First-principles data

Task: estimate the r2SCAN result for the (112) surface of CaH2P2O7 [C2/c] (ending in H over O, O, O and H).
Answer: filled surface states above valence top 0.39 eV, empty surface states below conduction bottom 0.15 eV and tensile surface stress averaged over directions 0.3 N/m